Crystal	Space group	Case	Method	Remark	ΔEf [eV]
CaPdSeO6	P312	neutral O vacancy, 27-atom cell, from the pure elements	MACE-MPA-0 (machine-learned potential)	-	1.74
RuAgBi₂O₆	No. 146	neutral V_O (site 1 of 2), 30-atom cell, from the pure elements	r²SCAN+D3(BJ)	doubtful: it includes the strain energy of another functional's geometry	3.06
TiWCo3Al3	P-4m2	neutral W-on-Co antisite (next to 4 Al, 4 Co and 4 W), 32-atom cell, from the pure elements	DFT (r2SCAN)	-	0.35
Hf4TaSSe9	P1	neutral Se vacancy (site 9 of 9), 30-atom cell, from the pure elements	HSE06+D3(BJ)	doubtful: it includes the strain energy of another functional's geometry	3.42
Hf₃AlC₂ MAX phase	-	neutral V_C, 36-atom cell, from the pure elements	DFT-PBEsol	-	2.92
Ta₂NbRu	No. 225	neutral V_Ta, 32-atom cell, from the pure elements	r²SCAN+SOC	-	3.99
discandium trisulfide (Sc₂S₃)	No. 15	neutral Oᵢ, 30-atom cell, Sc-rich	MACE-MPA-0 (machine-learned potential)	-	-1.09
Rb3Mn2Br7	I4/mmm	neutral Mn vacancy, 24-atom cell, from the pure elements	DFT (r2SCAN)	not the ground state	3.24
potassium metatantalate (KTaO₃)	No. 65	neutral V_Ta, 40-atom cell, from the pure elements	hybrid DFT (HSE06)	doubtful: it includes the strain energy of another functional's geometry	14.49
TaSn2S4Se2	C2/m	neutral Se interstitial, 27-atom cell, from the pure elements	DFT (LDA)	doubtful: it includes the strain energy of another functional's geometry	0.83
Sc₂GeN	No. 166	neutral Ge_N, 28-atom cell, from the pure elements	TM	doubtful: it includes the strain energy of another functional's geometry	4.72
TiMo₈	No. 139	neutral V_Mo (next to 6 Mo and 2 Ti), 27-atom cell, Ti-rich	DFT (r2SCAN)	doubtful	3.56
CsLiTeCl₆	No. 149	neutral V_Cl, 27-atom cell, from the pure elements	DFT-PBEsol	-	1.90
SrBiAs	Cmcm	neutral Sr vacancy, 30-atom cell, from the pure elements	DFT-PBEsol	-	3.33
KCuHfS3	Cmcm	neutral Hf-on-Cu antisite, 36-atom cell, from the pure elements	SOGGA	doubtful: it includes the strain energy of another functional's geometry	0.29
Hf₂CuZn₆	No. 164	neutral Zn_Hf, 27-atom cell, from the pure elements	r²SCAN+SOC	doubtful: it includes the strain energy of another functional's geometry	1.37
NbMo₂RuN₄	No. 156	neutral Ru_Mo (site 2 of 2), 32-atom cell, from the pure elements	revTPSS	doubtful: it includes the strain energy of another functional's geometry	2.14
YSc₃In₂N₆	No. 5	neutral V_N (site 3 of 3), 36-atom cell, from the pure elements	PET-OMat-S (machine-learned potential)	-	2.49
PdF3	R-3c	neutral Pd vacancy, 32-atom cell, Pd-rich	DFT-PBEsol	-	3.37
La₃LuO₆	No. 148	neutral V_O (site 2 of 2), 40-atom cell, from the pure elements	DFT-PBEsol	-	6.58
In₂Al₄P₅As	No. 156	neutral V_P (site 5 of 5), 48-atom cell, from the pure elements	hybrid DFT (HSE06)	doubtful: it includes the strain energy of another functional's geometry	2.73
In₃Ga₃N₄As₂	No. 8	neutral V_In (next to 3 N), 36-atom cell, from the pure elements	SevenNet-l3i5 (machine-learned potential)	-	2.21
D019 Co₃Pt	No. 194	neutral V_Pt, 24-atom cell, Pt-rich	DFT-PBEsol	-	2.81
In₄Sn₅	No. 139	neutral V_Sn (next to 6 In and 6 Sn), 27-atom cell, In-rich	DFT-PBEsol	-	0.49